Calculated properties

According to HISS, Zr on Si's site next to Zr on Si's site in alpha-quartz SiO2 (space group P3221) (net spin 0 μB at charge 0 and 1 μB at charge -1, in a metastable form at charge 0) (remark: the same atoms are lower as another defect; the pair isn't bound at some charges; the carrier changes its orbital on the way; such barriers missed their lab check, and real ones can be far lower) has a classical activation energy for electron capture at charge 0, from the CC diagram of 0.09 eV and an Eb (Marcus), electron capture, q = 0 of 0.05 eV.
At the r²SCAN ΔSCF on r²SCAN+rVV10 geometries level, a surface O atom (bonded to 2 Hf, and to B of the adsorbate; level with the adsorbate-free surface's top heavy atom) beside intact adsorbed BF3 on bare monoclinic HfO2(001) (coverage 0.95 per nm²) (remark: its lab check passed, but had no case like this; the surface is metastable, as it has a lower form; partly dissociated, with a bond stretched by over 18%; at best metastable, as a reacted form is lower; a bond of the surface opens) shows an O 1s core-level binding energy (CLBE, from the surface's pre-adsorption vacuum level, aligned to one measured peak) of 537.11 eV, an O 1s binding energy shift relative to the substrate peak of 1.06 eV, a ΔBE_initial(O 1s) vs. substrate peak of 0.10 eV and a ΔBE_final(O 1s) vs. substrate peak of 0.96 eV.